a-HfO2 (6.7 OH/nm²), reaction MoOCl4 → MoOCl3* + Cl*, cell footprint 1.19 nm² by rev-vdW-DF2//r2SCAN+rVV10 (remark: r2SCAN+rVV10 missed its lab check on barriers; a lower path may exist; a proton moves first, over the path's highest saddle; one patch of a glass that a learned potential made) -> transition-state energy of a proton's move on adsorption (relative to the separated reactants) -0.27 eV